Formula & Space group & Theory & Result \\
\hline
InAsS$_{4}$ & I-4 & r2SCAN+SOC & r2SCAN gap with SOC 2.16 eV \\
BaAgBi & P6$_{3}$/mmc & r2SCAN+rVV10 & percentage of solar radiation absorbed by an opaque slab 56 %; visible light transmittance of a 10 nm film 20 %; hyperbolic window width 0.00 eV; mean interband ε″ (800–2500 nm) 6.0 \\
Ba$_{2}$ScMoO$_{6}$ & I4/mmm & r2SCAN+U & m$_{h}$* (ab plane) 4.0 m0; m*$_{h}$,∥c 38 m0 \\
MnSc6O12 & R-3 & r2SCAN+U & conduction-band density-of-states effective mass 0.89 m0; electron effective density of states (Nc) at 300 K 2.1e+19 cm^-3; energy offset of the next same-spin conduction band 0.19 eV; opposite-spin CB edge relative to the overall CB minimum 2.78 eV; effective mass of a hole (m*$_{h}$) 4.0 m0; valence-band density-of-states effective mass 6.9 m0 \\
Ba$_{2}$TiIrO$_{6}$ & Fm-3m & DFT (r2SCAN) & mean atoms-in-molecules (AIM) charge on Ba 1.58 e; mean atoms-in-molecules (AIM) charge on Ti 2.27 e; mean atoms-in-molecules (AIM) charge on Ir 1.77 e; mean atoms-in-molecules (AIM) charge on O -1.20 e \\
Sc$_{2}$Cu$_{3}$ & Cmce & DFT (r2SCAN) & average atomic basin volume of scandium from Bader analysis 12.2 Å3; average atomic basin volume of copper from Bader analysis 19.0 Å3 \\
Tl$_{2}$NbBr$_{6}$ & P2$_{1}$/c & hybrid DFT (HSE06) & calculated E$_{g}$ (direct) 1.36 eV \\
ε-Au$_{3}$In & - & DFT (r2SCAN) & ρλ product along the least favorable axis 10.9 ×10⁻¹⁶ Ω m² \\
Ba5Mg4Zn4 & I4/m & DFT (r2SCAN) & hyperbolic window width 0.00 eV; mean interband ε″ (800–2500 nm) 39 \\
La$_{2}$Pt$_{2}$Al & C2/c & DFT (r2SCAN) & ρλ product along the least favorable axis 26.9 ×10⁻¹⁶ Ω m² \\
K$_{2}$CoCl$_{4}$ & P2$_{1}$/m & r2SCAN+U+rVV10 & energy separation to the next valence band of the same spin 0.00 eV \\
Ba$_{2}$NbOS$_{3}$ & Immm & DFT (r2SCAN) & shortest Nb–O bond length 2.02 Å; shortest Nb–S bond length 2.48 Å; shortest Ba–S bond length 3.12 Å \\
Y$_{2}$Co$_{2}$SnSiC & Cm & DFT (r2SCAN) & fractional change in magnetic moment per fractional change in volume 3.13; K 110 GPa \\
Sc4BSeS2 & I-4m2 & DFT (r2SCAN) & formation energy -1.65 eV atom⁻¹ \\
Ba$_{5}$Zr$_{2}$N$_{6}$ & C2/c & DFT (r2SCAN) & mean atoms-in-molecules (AIM) charge on Ba 1.35 e; mean atoms-in-molecules (AIM) charge on Zr 2.09 e; mean atoms-in-molecules (AIM) charge on N -1.82 e \\
NdRuSi & P4/nmm & DFT (r2SCAN) & modulus of rigidity (G) 50.0 GPa; E 125 GPa; Poisson's ratio σ 0.26; density ρ 7.34 g/cm³; K 77.4 GPa; universal anisotropic index 1.6 \\